Simulation summary

[r²SCAN] In2V2O7 in C2/m, No. 12: magnetic moment = 0.2 μB/atom
[HISS+SOC] Sc2AsSb(110) in P4/mmm, No. 123, slab thickness = 8.4 Å (remark: doubtful): calculated smallest direct gap = 0.322 eV
[GGA-PBEsol] CaLaRh2 in P4/mmm, No. 123, neutral La vacancy, 32-atom simulation cell, with respect to the elemental phases: E_f = 3.9 eV
[DFT-LDA] Co5Si(101) in P4/mmm, No. 123, slab thickness = 9.9 Å: D(E) averaged from about 0.2 eV below to about 0.2 eV above EF = 1.037 states/eV per atom, spin polarization near the Fermi level = -51.72 %, highest spin moment of any atom = 1.823 μ_B
[vdW-DF-cx] W3Cr in Fm-3m, No. 225 (remark: doubtful: it includes the strain energy of another functional's geometry): formation energy per atom = 0.1 eV atom⁻¹
[SOGGA] RhCo3Ni2 in Pm, No. 6: calculated band gap = 0.0 eV
[rVV10] MgSnGe2O6 in R3, No. 146, 2D sheet, 1 ML: formation energy per atom = -1.8 eV atom⁻¹
[r²SCAN] Ti3Si2 in P4/mbm, neutral O interstitial, 30-atom cell: max. displacement of host atoms = 0.209 Å
[DFT-LDA] antimony trisulfide in P2_1/m, No. 11: hole effective mass (harmonic mean over directions) = 0.552 m₀
[GGA-PBEsol] Ag2TcI6 in R-3, No. 148, Tc-site Sb, site fraction 1/4: D(E) averaged from about 0.4 eV below to about 0.4 eV above EF = 0.806 states/eV per atom
[SCAN+rVV10] LaCu10In in Pmmm, No. 47, neutral Cu vacancy (site 3 of 5), 24-atom simulation cell, with respect to the elemental phases (remark: doubtful: it includes the strain energy of another functional's geometry): E_f = 0.9 eV
[BEEF-vdW] CoAu3Al6 in P3m1, No. 156, Au-site Cd (next to 7 Al), site fraction 1/12: D(E) averaged from about 0.4 eV below to about 0.4 eV above EF = 0.289 states/eV per atom
[r²SCAN] Pd13Te3 in Fd-3m, No. 227, Pd-site Cd (next to 10 Pd and 4 Te), site fraction 1/26: unit-cell edge length a = 12.85 Å, ⟨d⟩ from the doped site to its 14 NNs = 2.985 Å, per-atom volume change ΔV/V0 = 1.556 %
[SevenNet-l3i5 (machine-learned potential)] Sc2TaNbO8 in C2, neutral O vacancy (site 2 of 4), 24-atom cell, from the pure elements: E_f = 5.3 eV
[SevenNet-l3i5 (machine-learned potential)] Al2Ga2N3P in Pm, No. 6: Hill shear modulus = 58.16 GPa, E_VRH = 151.0 GPa, highest Γ-point phonon frequency of the simulation cell = 667.1 cm⁻¹, enthalpy of mixing ΔH_mix from the Pm end members Al4N3P and Ga4N3P = 3.414 meV/atom, Poisson's ratio (Hill) = 0.298, Vickers hardness (empirical model) = 8.783 GPa
[r²SCAN] Zr5In2Sn in I4/mcm, Pb substituting for In, 1 in 8: energy of substitution = -0.1 eV